{"formula": "hydroxylated α-cristobalite SiO2(101) (single silanols, 4.9 OH/nm²)", "case": "C atom (in C6H20HfN3O3Zr; bonded to 3 H and N; one of 6 alike) of the adsorbed product of the step Zr-O-H* + Hf(NMe2)4 → Zr-O-Hf(NMe2)3* + HNMe2 (earlier: ZrCl4 binds at O-H and loses Cl as HCl, then H2O replaces the grafted group's Cl with OH, releasing HCl (three times)), at a coverage of 0.61/nm²", "xc": "r2SCAN on r2SCAN+rVV10 geometries", "remark": "the product may have lower forms", "ground-state q_Bader(C) [e]": 0.43, "Bader charge of C with the core hole (hole charge included) [e]": -0.76, "adsorbate Bader electron gain in the core-hole state (overstates charge transfer)": 0.08, "range (max − min) of C 1s shifts over like atoms in the initial-state approximation [eV]": 0.41}